Calculated properties

aqueous oxidation of the Ge-Ge bond of Ge(OGeH3)3-GeH3 (a cluster model of germanium under its native oxide) by HO2⁻, 1 M etchant, +3 explicit H2O, multi-step oxidation; PBE0-D3(BJ)/SMD//B3LYP-D4 (remark: this method missed its lab check; ωB97M-V's barriers for Ge and SiGe are far above those from measured etch rates); ΔG‡ at 25 °C (maximum rise in G from the reactants or any prior minimum) 63.5 kJ mol⁻¹; log10 of the per-bond transition state theory rate in s⁻¹ at 25 °C in 1 M etchant 1.7
AlI3 adsorbed on Al-terminated Al3Ti(110) precovered with 3.6 CH3CH(CH3)O per nm², 1.4 nm² cell; rev-vdW-DF2 (remark: the layer rearranges into a higher form than its reference, and a lower one may exist; an adsorbed state may be short-lived; it may split as it lands); shortest Al–Ti bond length between adsorbate and surface 2.65 Å; shortest aluminum-aluminum bond from adsorbate to surface 2.93 Å; shortest I–Al bond length between adsorbate and surface 2.89 Å; maximum Al-I bond length within the adsorbate 2.85 Å
breaking of the In-P bond in a cluster model of InP, InCl2(H2O)-PH2, on reaction with HF in the aqueous phase, plus 3 explicit H2O, etchant conc. 1 M, route beginning with attachment of the incoming group to the metal; ωB97M-V/SMD//B3LYP-D4 (remark: this method missed its lab check; includes the metal's uptake of water; the metal may hold too few waters); electronic energy of transition state 1 (H transfer) vs. separated reactants 4.5 kJ mol⁻¹; electronic energy of the first intermediate relative to the separated reactants (with the bond whole and no new group other than water on the metal) -55.7 kJ/mol
SiO2 layer on the (110) surface of silicon, Si dangling bond (backed by three O) with added OH (charge 0; 4.5 Å into the amorphous SiO2 from the interface; nearest its centre are O at 0.5 Å, H at 1.0 Å and Si at 1.3 Å) in a stack; PBEsol on HSE06 geometries (remark: atoms' shifts narrowly missed their lab check; one small model of the interface); defect-induced initial-state ΔEB(O 1s) for one atom at a distance of 4.2 Å from the defect center -0.07 eV
amorphous indium gallium zinc oxide with an atomic ratio of In:Ga:Zn = 10:1:1, In atom (bonded to 6 O; 2.89 Å from the defect) at interstitial H (charge -1; as a hydroxyl; nearest metals In at 2.6 Å, In at 2.6 Å, In at 2.8 Å, In at 2.9 Å and Zn at 2.9 Å); r2SCAN (remark: not checked against measurements; a learned potential made the glass; metals trap two of the electrons, and in HSE06 such forms are almost never as stable as charge +1; includes a lasting rearrangement of the glass; without the cell's charged background, about 0.2 eV higher per unit of positive charge; with the core hole its sign may differ); In 1s XPS binding energy shift (initial-state approximation) referenced to the mean of all In sites in the defect-free film -0.35 eV; initial-state In 1s core-level shift (CLS) from the same atom's binding energy in the pristine structure -0.10 eV
amorphous InGaO_x (In/Ga = 1/5), O atom (neighbours Ga at 1.85 Å (which has 4 O), Ga at 1.87 Å (3 O), Ga at 1.92 Å (4 O); 2.62 Å from the defect) at an O vacancy holding two H (charge 0; as two H on metals; the missing O was bonded to 3 Ga; nearest metals Ga at 1.9 Å, Ga at 2.0 Å, Ga at 2.1 Å, Ga at 3.7 Å and Ga at 3.9 Å); r2SCAN (remark: not checked against measurements; a learned potential made the glass; with the core hole its sign may differ); O 1s XPS binding energy shift (initial-state approximation) referenced to the mean of all O sites in the defect-free film 0.46 eV; initial-state O 1s core-level shift (CLS) from the same atom's binding energy in the pristine structure -0.21 eV
α-Al2O3(0001) after chlorination, bearing 5.1 terminal Cl and 5.1 bridging OH per nm², reaction O-H* + Ta(NMe2)5 → O-Ta(NMe2)4* + HNMe2 (first ligand exchange), A = 1.37 nm² per surface cell; HSE06-D3(BJ)//r2SCAN+rVV10 (remark: not checked against measurements); adsorption energy before reaction (negative if bound) -0.63 eV; energy change from the separated reactants to the separated products, at the energetically preferred site found 0.26 eV
bare β-Si3N4 (10-10) surface, Ga atom (in a molecule with no bond to the surface; bonded to 2 C) of intact adsorbed GaMe3, at a coverage of 0.76/nm²; HSE06 ΔSCF on r2SCAN+rVV10 geometries (remark: its lab check passed, but had no case like this; partly dissociated, with a bond stretched by over 18%; its calibration, in a metal, may not carry over; at best metastable, as a reacted form is lower; less sure, as electrons probably drifted into a level that the hole pulls down; a charge-transfer final state, so the main line may lie higher); BE(Ga 2p3/2) relative to E_vac of the surface prior to adsorption (single-line experimental calibration) 1125.50 eV
gaseous WCl5(py), name: pentachloro(pyridine)tungsten; binary-encounter-Bethe (BEB) theory on G0W0 levels//ωB97X-D3(BJ) (remark: not checked against measurements); electron-impact total ionization cross section (TICS) at 70 eV 36.0 Å²; electron-impact total ionization cross section (TICS) at 100 eV 34.6 Å²; electron-impact total ionization cross section (TICS) at 200 eV 26.9 Å²; electron-impact total ionization cross section (TICS) at 500 eV 15.6 Å²; electron-impact total ionization cross section (TICS) at 1000 eV 9.36 Å²
3C-SiC [F-43m], Sc on Si's site, net spin 1 μB at charge 0 and 0 μB at charge -1; HISS (remark: from an extrapolated curve; such barriers missed their lab check, and real ones can be far lower); classical thermal barrier for hole capture from the 1D configuration-coordinate model, starting charge state -1 0.05 eV
zinc-blende BP [F-43m], Cr-for-B substitution, 1×10²⁰ cm⁻³ of defects in the -1 charge state, neglecting phonon-carrier scattering; HSE06 (partly with r2SCAN force constants) + T-matrix and Boltzmann transport (remark: the same calculation in r2SCAN missed its lab check on dopants that give free carriers; from a small supercell, whose images affect the defect strongly); kL (T = 200 K) 288 W/m·K; kL (T = 400 K) 135 W/m·K; kL (T = 600 K) 95.6 W/m·K
HF/H3O⁺ etching step that cleaves the Si-H bond of SiF3-H in aqueous solution, explicit solvation by 3 extra waters, 1 molar etchant in preassociated form, associative channel; PBE0-D3(BJ)/SMD//B3LYP-D4 (remark: this method missed its lab check; the change with temperature is unreliable); log10 of the Eyring rate constant per bond (s⁻¹) at 80 °C and 1 M preassociated etchant -0.4